First-principles data

crystal, method, d_min(adatom–Cu) at the lowest-energy adsorption site [angstrom], elevation above the unadsorbed surface's outermost atom at the energetically lowest site [angstrom], Bader charge q in the most favorable site [e], "adatom local spin magnetic moment, magnitude, by Hirshfeld analysis at the energetically most favorable site [μB]"
"adsorbed Ni monomer on compressively strained Cu(100) (3%, biaxial)", r2SCAN+rVV10, 2.37, 1.63, 0.03, 0.98